Relaxed structures from a DFT study of As on Ga's site at the Ga core of the perfect 60° dislocation in GaAs (F-43m)

They can include metastable forms and reference structures, such as a clean host or a free molecule. Learned potentials proposed many of the starting structures, and made any amorphous part.

The defect in the dipole's cell (As289Ga287, charge -1, net moment 0.8 μB), relaxed in r2SCAN:
576
Lattice="18.9511 -19.7375 -0.8986 22.6495 19.7375 0.508 0 0 16.0337" pbc="T T T"
As 24.783 -0.436 -0.217
As 23.011 -3.71 0.01
Ga 18.336 -2.88 -0.002
Ga 25.315 -2.866 0.007
Ga 23.181 -6.171 0.138
As 16.1 -3.756 0.085
As 20.646 -16.858 0.204
Ga 23.026 -16.024 0.203
As 23.19 -13.557 0.232
As 25.608 -10.271 0.228
Ga 20.927 -9.452 0.219
As 20.874 -6.992 0.16
As 27.962 -6.911 0.202
Ga 16.267 -6.196 0.221
As 30.352 -3.419 0.176
Ga 16.127 -16.035 0.259
As 16.276 -13.582 0.321
Ga 25.555 -12.763 0.251
Ga 18.58 -12.74 0.261
As 18.623 -10.285 0.263
Ga 27.954 -9.432 0.271
Ga 30.304 -5.978 0.277
Ga 14.066 -9.484 0.382
As 14.01 -7.061 0.388
Ga 11.646 -3.019 0.414
As 11.14 -0.645 0.385
As 11.78 -10.293 0.509
Ga 32.903 -2.754 0.473
Ga 9.474 -6.369 0.62
As 33.597 -0.349 0.633
As 7.161 -7.048 0.727
As 9.472 -3.987 0.743
As 40.434 -0.435 0.658
Ga 35.974 0.429 0.66
As 36.47 2.861 0.823
Ga 5.17 -2.854 0.877
Ga 1.202 0.444 1.045
Ga 32.148 3.975 0.978
Ga 34.437 7.039 0.953
As 5.709 -0.44 1.07
Ga 8.134 0.331 1.067
As 8.821 2.743 1.135
As 32.116 6.363 1.054
As 30.308 0.871 1.181
Ga 29.811 10.283 1.168
As 29.857 3.235 1.255
Ga 11.358 3.449 1.272
As 11.315 6.002 1.253
Ga 13.65 6.924 1.335
Ga 27.546 7.092 1.27
As 13.657 9.446 1.278
As 27.516 9.509 1.275
Ga 25.329 13.593 1.345
Ga 25.438 3.751 1.422
As 18.404 6.151 1.416
As 25.303 6.196 1.369
Ga 20.708 6.983 1.414
As 20.668 9.444 1.382
Ga 16.001 10.271 1.352
Ga 22.97 10.284 1.359
As 23.027 12.74 1.382
As 16.065 12.758 1.351
Ga 18.423 13.557 1.396
As 25.503 16.043 1.42
As 14.448 -0.545 1.548
As 16.253 2.834 1.472
As 23.206 2.864 1.523
Ga 18.554 3.685 1.504
As 18.625 16.021 1.454
Ga 20.997 16.866 1.465
Ga 16.676 0.386 1.674
As 21.358 -0.44 1.762
As 28.271 -0.277 1.804
Ga 23.611 0.424 1.754
As 19.518 -3.718 2.024
Ga 21.793 -2.881 1.986
As 26.62 -3.612 2.055
Ga 14.933 -2.93 2.072
Ga 28.977 -2.721 2.11
Ga 19.537 -16.02 2.217
Ga 22.042 -12.729 2.237
As 22.097 -10.262 2.224
Ga 24.429 -9.441 2.222
As 17.419 -7.017 2.225
As 24.4 -6.96 2.157
Ga 19.697 -6.172 2.157
Ga 26.73 -6.108 2.181
As 17.201 -16.882 2.251
As 19.711 -13.561 2.257
Ga 15.169 -12.739 2.337
As 29.119 -10.316 2.293
Ga 17.479 -9.464 2.272
As 31.476 -6.884 2.309
As 15.193 -10.303 2.37
Ga 12.87 -6.267 2.41
Ga 33.854 -6.122 2.449
As 12.751 -3.854 2.397
Ga 10.637 -9.523 2.538
As 34.016 -3.64 2.5
As 10.613 -7.125 2.597
Ga 36.449 -2.867 2.564
Ga 32.514 0.744 2.551
As 36.98 -0.437 2.674
Ga 39.359 0.421 2.673
Ga 6.074 -6.205 2.756
Ga 8.463 -3.093 2.791
Ga 35.441 3.766 2.839
As 6.16 -3.774 2.855
As 35.523 6.194 2.934
As 2.275 -0.415 3.042
As 33.126 3.071 2.962
As 9.051 -0.727 3.093
Ga 4.651 0.437 3.073
As 5.204 2.864 3.103
Ga 7.652 3.62 3.136
Ga 30.987 7.113 3.096
As 30.962 9.516 3.148
As 7.76 6.112 3.16
Ga 10.139 6.892 3.236
As 12.672 2.704 3.314
Ga 28.722 3.924 3.303
As 28.703 6.33 3.26
Ga 12.487 10.323 3.261
Ga 26.388 10.316 3.295
As 26.424 12.749 3.334
Ga 13.151 0.235 3.432
Ga 14.989 3.636 3.434
As 14.878 6.121 3.362
As 21.878 6.162 3.426
Ga 17.205 6.965 3.407
Ga 24.154 7.012 3.379
As 17.18 9.442 3.365
As 24.11 9.461 3.358
Ga 19.507 10.263 3.387
As 19.572 12.728 3.397
Ga 21.9 13.565 3.396
Ga 24.433 16.891 3.44
As 19.765 2.857 3.534
As 26.561 2.943 3.461
Ga 22.037 3.707 3.511
As 22.1 16.023 3.458
As 17.897 -0.447 3.727
Ga 20.155 0.411 3.725
As 24.848 -0.415 3.786
Ga 27.065 0.553 3.783
As 23.02 -3.7 4.017
Ga 18.336 -2.88 4.007
Ga 25.326 -2.855 4.023
Ga 23.185 -6.164 4.146
As 16.1 -3.756 4.094
As 20.645 -16.859 4.212
Ga 23.024 -16.024 4.21
As 23.189 -13.557 4.24
As 25.606 -10.273 4.235
Ga 20.928 -9.45 4.226
As 20.877 -6.989 4.167
As 27.956 -6.915 4.21
Ga 16.267 -6.196 4.229
As 30.329 -3.432 4.189
Ga 16.109 -16.036 4.261
As 16.268 -13.582 4.327
Ga 25.553 -12.764 4.258
Ga 18.575 -12.74 4.267
As 18.622 -10.284 4.27
Ga 27.952 -9.435 4.277
Ga 30.296 -5.986 4.282
Ga 14.067 -9.483 4.391
As 14.011 -7.061 4.396
Ga 11.647 -3.02 4.423
As 11.141 -0.646 4.393
As 11.783 -10.293 4.518
Ga 32.846 -2.731 4.481
Ga 9.475 -6.369 4.629
As 33.369 -0.282 4.62
Ga 35.84 0.45 4.644
As 7.162 -7.048 4.736
As 40.435 -0.438 4.662
As 9.473 -3.987 4.752
As 36.44 2.863 4.829
Ga 5.171 -2.855 4.885
Ga 32.123 3.964 5.027
Ga 34.441 7.038 4.965
As 5.711 -0.441 5.077
Ga 8.135 0.331 5.075
Ga 1.203 0.443 5.051
As 8.822 2.742 5.144
As 32.128 6.354 5.071
As 29.893 3.121 5.236
Ga 29.813 10.282 5.178
Ga 11.358 3.449 5.28
As 11.315 6.002 5.261
Ga 13.65 6.925 5.342
Ga 27.552 7.092 5.283
As 13.656 9.446 5.286
As 27.518 9.508 5.285
As 18.404 6.15 5.426
As 25.305 6.202 5.384
Ga 20.708 6.982 5.426
As 20.669 9.443 5.392
Ga 16 10.271 5.359
Ga 22.971 10.283 5.37
As 23.028 12.739 5.391
As 16.064 12.758 5.357
Ga 18.423 13.556 5.403
Ga 25.331 13.591 5.356
As 25.505 16.041 5.428
As 16.255 2.834 5.482
As 23.2 2.863 5.536
Ga 18.556 3.685 5.514
Ga 25.426 3.76 5.464
As 18.624 16.019 5.459
Ga 20.996 16.863 5.471
As 14.448 -0.544 5.558
Ga 16.677 0.386 5.684
As 21.369 -0.439 5.764
As 28.266 -0.354 5.813
Ga 23.627 0.424 5.75
As 19.521 -3.716 6.032
Ga 21.797 -2.879 5.994
As 26.603 -3.653 6.067
Ga 14.934 -2.929 6.081
Ga 28.949 -2.77 6.137
Ga 30.252 0.902 6.117
Ga 19.528 -16.023 6.22
Ga 22.036 -12.734 6.244
As 22.091 -10.268 6.232
Ga 24.422 -9.452 6.23
As 17.421 -7.013 6.233
As 24.388 -6.976 6.166
Ga 19.7 -6.17 6.164
Ga 26.716 -6.133 6.192
As 17.188 -16.883 6.252
As 19.705 -13.564 6.264
Ga 15.178 -12.73 6.349
As 29.118 -10.315 6.3
Ga 17.482 -9.459 6.28
As 31.475 -6.882 6.315
As 15.198 -10.296 6.38
Ga 12.871 -6.267 6.419
Ga 33.851 -6.112 6.449
As 12.751 -3.854 6.407
Ga 10.638 -9.523 6.547
As 34.011 -3.625 6.485
As 10.614 -7.125 6.605
Ga 36.443 -2.859 6.562
As 36.937 -0.424 6.636
Ga 39.332 0.422 6.656
Ga 6.074 -6.207 6.766
Ga 8.463 -3.094 6.799
Ga 32.563 0.726 6.763
As 6.16 -3.776 6.864
Ga 35.458 3.786 6.863
As 35.536 6.209 6.949
As 2.279 -0.415 7.045
As 33.169 3.08 6.99
As 9.05 -0.728 7.102
Ga 4.654 0.438 7.079
As 5.205 2.865 7.109
Ga 7.652 3.62 7.143
Ga 30.992 7.113 7.106
Ga 28.756 3.919 7.25
As 7.76 6.112 7.168
Ga 10.139 6.893 7.244
As 30.964 9.515 7.158
As 12.671 2.704 7.322
As 28.71 6.325 7.268
Ga 12.487 10.325 7.27
Ga 26.392 10.309 7.308
As 26.426 12.744 7.345
Ga 13.148 0.235 7.44
Ga 14.988 3.636 7.442
As 14.877 6.121 7.371
As 21.881 6.161 7.437
Ga 17.204 6.964 7.415
Ga 24.157 7.014 7.393
As 17.179 9.441 7.372
As 24.11 9.462 7.37
Ga 19.506 10.263 7.394
As 19.572 12.728 7.404
Ga 21.9 13.565 7.404
Ga 24.434 16.892 7.446
As 19.765 2.857 7.545
As 26.593 2.92 7.461
Ga 22.037 3.704 7.527
As 22.101 16.022 7.463
As 17.905 -0.445 7.734
Ga 20.167 0.411 7.731
As 24.821 -0.431 7.802
Ga 27.04 0.502 7.77
As 23.016 -3.707 8.027
Ga 18.338 -2.88 8.015
Ga 25.322 -2.87 8.032
As 16.102 -3.754 8.102
As 20.642 -16.858 8.215
Ga 23.022 -16.025 8.216
As 23.187 -13.558 8.247
As 25.606 -10.275 8.244
Ga 20.927 -9.452 8.235
As 20.874 -6.991 8.177
As 27.958 -6.92 8.22
Ga 16.268 -6.194 8.238
Ga 23.181 -6.17 8.156
As 30.341 -3.436 8.2
Ga 16.12 -16.034 8.276
As 16.274 -13.58 8.338
Ga 25.552 -12.766 8.266
Ga 18.578 -12.74 8.277
As 18.622 -10.284 8.279
Ga 27.952 -9.438 8.286
Ga 30.3 -5.987 8.293
Ga 14.068 -9.482 8.4
As 14.012 -7.06 8.405
Ga 11.646 -3.02 8.432
As 11.14 -0.646 8.403
As 11.784 -10.291 8.528
Ga 32.881 -2.745 8.497
Ga 9.474 -6.371 8.638
As 40.431 -0.434 8.645
As 7.162 -7.052 8.745
As 33.533 -0.327 8.699
Ga 35.931 0.443 8.679
As 9.472 -3.988 8.761
As 36.461 2.869 8.846
Ga 5.17 -2.854 8.893
Ga 1.199 0.444 9.046
Ga 32.132 3.961 9.035
Ga 34.44 7.04 8.977
As 5.71 -0.44 9.086
Ga 8.134 0.331 9.083
As 32.128 6.353 9.084
As 8.821 2.743 9.152
As 29.895 3.116 9.231
Ga 29.813 10.278 9.188
Ga 11.357 3.45 9.289
As 11.314 6.002 9.269
Ga 27.563 7.07 9.298
As 13.656 9.446 9.294
As 27.522 9.492 9.296
As 18.403 6.151 9.433
As 25.312 6.189 9.391
Ga 13.649 6.925 9.351
Ga 20.707 6.983 9.433
As 20.667 9.444 9.4
Ga 16 10.272 9.364
Ga 22.969 10.285 9.379
As 23.026 12.741 9.4
As 16.064 12.76 9.357
Ga 18.422 13.559 9.406
Ga 25.329 13.594 9.362
As 25.504 16.044 9.436
As 16.252 2.834 9.49
As 23.216 2.86 9.545
Ga 18.553 3.685 9.522
Ga 25.452 3.744 9.464
As 18.625 16.023 9.455
Ga 20.997 16.867 9.473
As 14.447 -0.544 9.564
Ga 16.676 0.386 9.689
As 21.371 -0.439 9.778
As 28.279 -0.357 9.817
Ga 23.63 0.421 9.771
As 19.52 -3.716 10.041
Ga 21.796 -2.881 10.003
As 26.607 -3.655 10.077
Ga 14.933 -2.93 10.089
Ga 28.955 -2.769 10.143
Ga 30.293 0.879 10.068
Ga 19.539 -16.021 10.23
As 22.093 -10.268 10.241
Ga 24.423 -9.452 10.238
As 17.421 -7.014 10.242
As 24.39 -6.977 10.175
Ga 19.699 -6.171 10.173
Ga 26.717 -6.134 10.2
As 17.207 -16.88 10.263
As 19.71 -13.562 10.273
Ga 22.04 -12.733 10.253
As 29.118 -10.318 10.309
Ga 17.482 -9.46 10.289
As 31.477 -6.887 10.325
Ga 15.178 -12.731 10.358
As 15.198 -10.297 10.389
Ga 12.87 -6.267 10.427
As 12.751 -3.855 10.415
Ga 33.857 -6.13 10.458
As 34.033 -3.653 10.495
Ga 10.637 -9.524 10.556
As 10.613 -7.126 10.614
Ga 36.465 -2.868 10.572
As 37.026 -0.441 10.649
Ga 39.386 0.421 10.667
Ga 32.605 0.713 10.748
Ga 6.073 -6.204 10.772
Ga 8.462 -3.093 10.807
As 6.159 -3.773 10.872
Ga 35.455 3.784 10.874
As 2.27 -0.411 11.049
As 33.166 3.077 11.006
As 35.537 6.207 10.959
As 9.048 -0.726 11.111
Ga 4.647 0.438 11.085
As 5.202 2.864 11.116
Ga 30.992 7.109 11.117
Ga 7.65 3.619 11.151
As 7.759 6.111 11.176
As 30.963 9.512 11.168
As 12.67 2.704 11.331
Ga 28.788 3.873 11.294
As 28.722 6.291 11.284
Ga 10.138 6.891 11.253
Ga 12.486 10.322 11.279
Ga 26.389 10.314 11.308
As 26.423 12.748 11.35
Ga 13.149 0.235 11.448
As 14.876 6.122 11.379
As 21.879 6.161 11.442
Ga 17.203 6.966 11.422
Ga 24.157 7.009 11.396
As 17.178 9.443 11.379
As 24.11 9.459 11.375
Ga 19.505 10.265 11.402
As 19.57 12.731 11.41
Ga 21.898 13.569 11.411
As 19.766 2.857 11.55
As 26.605 2.911 11.475
Ga 14.987 3.636 11.451
Ga 22.04 3.704 11.528
As 22.098 16.027 11.469
Ga 24.432 16.894 11.454
As 17.897 -0.447 11.741
Ga 20.155 0.41 11.736
As 24.846 -0.429 11.817
Ga 27.078 0.499 11.792
As 23.017 -3.707 12.035
Ga 18.335 -2.881 12.023
Ga 25.324 -2.871 12.04
As 16.099 -3.756 12.11
As 20.648 -16.858 12.227
Ga 23.026 -16.024 12.226
Ga 20.928 -9.451 12.244
As 20.875 -6.991 12.185
As 27.96 -6.918 12.228
Ga 16.266 -6.196 12.247
Ga 23.182 -6.17 12.163
As 30.347 -3.43 12.21
Ga 16.129 -16.034 12.283
As 16.278 -13.58 12.346
As 23.19 -13.558 12.256
Ga 25.554 -12.765 12.275
Ga 18.581 -12.739 12.286
As 18.624 -10.284 12.288
As 25.607 -10.275 12.252
Ga 27.954 -9.436 12.295
Ga 30.303 -5.982 12.299
Ga 14.065 -9.485 12.408
As 14.01 -7.063 12.413
Ga 11.646 -3.019 12.44
As 11.139 -0.645 12.41
As 11.78 -10.298 12.536
Ga 32.902 -2.76 12.494
Ga 9.474 -6.369 12.645
As 33.627 -0.364 12.641
As 40.447 -0.436 12.67
Ga 35.992 0.435 12.663
As 7.16 -7.047 12.751
As 9.472 -3.987 12.769
Ga 5.168 -2.854 12.901
As 36.473 2.868 12.85
Ga 32.104 3.939 13.049
Ga 34.434 7.032 12.985
As 5.705 -0.438 13.094
Ga 8.13 0.331 13.092
Ga 1.208 0.444 13.064
As 32.122 6.335 13.093
As 8.819 2.742 13.16
Ga 29.81 10.284 13.191
As 29.899 3.025 13.295
Ga 11.356 3.449 13.297
As 11.314 6.002 13.278
Ga 27.553 7.084 13.285
As 13.656 9.446 13.304
As 27.517 9.502 13.294
As 18.403 6.152 13.441
As 25.309 6.187 13.395
Ga 13.649 6.925 13.36
Ga 20.707 6.984 13.44
As 20.667 9.446 13.407
Ga 16.001 10.269 13.376
Ga 22.969 10.286 13.384
As 23.025 12.742 13.407
As 16.067 12.754 13.371
Ga 18.424 13.555 13.418
Ga 25.328 13.594 13.37
As 25.501 16.045 13.444
As 16.253 2.834 13.498
As 23.21 2.862 13.548
Ga 18.554 3.686 13.528
Ga 25.448 3.74 13.468
As 18.632 16.018 13.471
Ga 21.002 16.866 13.486
As 14.447 -0.544 13.573
Ga 16.676 0.386 13.699
As 21.358 -0.442 13.778
Ga 23.612 0.421 13.762
As 28.294 -0.359 13.863
As 19.518 -3.717 14.049
Ga 21.794 -2.882 14.009
As 26.603 -3.659 14.085
Ga 14.933 -2.929 14.097
Ga 28.946 -2.764 14.145
Ga 19.54 -16.021 14.241
Ga 24.423 -9.453 14.246
As 24.388 -6.978 14.184
Ga 19.699 -6.171 14.182
Ga 26.715 -6.135 14.207
As 17.207 -16.881 14.274
As 19.711 -13.563 14.282
Ga 22.04 -12.733 14.262
As 22.092 -10.268 14.25
As 29.119 -10.315 14.319
Ga 17.482 -9.46 14.297
As 17.42 -7.015 14.251
As 31.478 -6.881 14.335
Ga 30.342 0.793 14.311
Ga 15.181 -12.731 14.365
As 15.198 -10.297 14.397
Ga 12.87 -6.266 14.435
As 12.751 -3.854 14.423
Ga 33.859 -6.129 14.471
As 34.036 -3.65 14.509
Ga 10.636 -9.522 14.561
As 10.613 -7.124 14.622
Ga 36.466 -2.868 14.583
Ga 32.704 0.654 14.65
As 37.016 -0.441 14.675
Ga 39.381 0.42 14.686
Ga 6.073 -6.204 14.781
Ga 8.461 -3.093 14.815
As 6.158 -3.773 14.88
Ga 35.463 3.783 14.878
As 33.183 3.045 14.993
As 35.54 6.206 14.964
As 9.048 -0.727 15.118
As 2.273 -0.412 15.067
Ga 4.649 0.438 15.099
As 5.204 2.865 15.128
Ga 30.98 7.121 15.108
Ga 7.651 3.62 15.161
Ga 28.756 3.934 15.238
As 7.76 6.113 15.186
As 30.961 9.521 15.172
As 12.671 2.704 15.339
As 28.697 6.337 15.283
Ga 10.139 6.893 15.262
Ga 12.487 10.325 15.288
Ga 26.389 10.312 15.315
As 14.877 6.121 15.388
As 21.879 6.161 15.449
Ga 17.204 6.965 15.431
Ga 24.156 7.012 15.398
As 17.179 9.442 15.39
As 24.109 9.461 15.381
Ga 19.506 10.264 15.411
As 19.571 12.73 15.422
As 26.424 12.747 15.357
Ga 21.898 13.568 15.421
Ga 13.149 0.235 15.456
As 26.6 2.909 15.476
Ga 14.988 3.636 15.459
Ga 22.037 3.704 15.534
As 22.098 16.025 15.483
Ga 24.432 16.894 15.465
As 19.765 2.857 15.558
Ga 20.16 0.411 15.746
As 17.9 -0.446 15.75
Ga 27.001 0.474 15.769
